DFT results

HfBaN<sub>2</sub>O<sub>8</sub> (P-3m1, No. 164) was studied in r²SCAN, where its electron effective mass equals 0.73 m_0. Within vdW-DF2, Sr<sub>4</sub>Ba<sub>2</sub>N<sub>3</sub>H<sub>3</sub> (C2/m, No. 12) (biaxially strained by +0.5% in the (010) plane) is found to have an electron effective mass of 0.58 m_0. Within HSE06, β-TaNO (P2<sub>1</sub>/c, No. 14) (under 15 GPa pressure) is found to have an electron effective mass of 0.74 m_0. Within HSE06, Ga<sub>3</sub>In<sub>2</sub>P<sub>5</sub> (Imm2, No. 44) (biaxially strained by -1.6% in the (100) plane) is found to have an electron effective mass of 0.36 m_0. Within rVV10, C<sub>12</sub>H<sub>14</sub>N<sub>4</sub>O<sub>2</sub> (P2<sub>1</sub>/c, No. 14) (under 1.5 GPa pressure) is found to have an electron effective mass of 2.25 m_0. Within HLE16, C<sub>5</sub>H<sub>5</sub>BrClN (Pca2<sub>1</sub>, No. 29) (under 0.5 GPa pressure) (remark: doubtful) is found to have an electron effective mass of 6.41 m_0. Within GGA-PBEsol, CuH (P63mc) is found to have an electron effective mass of 0.44 m_0. Sc<sub>3</sub>InN<sub>4</sub> (R3m, No. 160) (biaxially strained by +3.6% in the (0001) plane) was studied in GGA-PBEsol, where its electron effective mass equals 0.29 m_0. Within LDA, CsNa2VSe4 (I-42m) is found to have an electron effective mass of 0.86 m_0. SO<sub>2</sub> (Aea2, No. 41) (ε_[010] = -2%, uniaxial) was studied in r²SCAN+D3(BJ), where its electron effective mass equals 2.34 m_0. C12H18Cd2Cl4N6Se2 (P-1) was studied in r²SCAN+D4 (remark: doubtful), where its electron effective mass equals 3.07 m_0. Within GLLB-SC, Ga<sub>3</sub>Fe (P4<sub>2</sub>/mnm, No. 136) (+2.25% shear deformation between [100] and [001]) is found to have an electron effective mass of 1.12 m_0.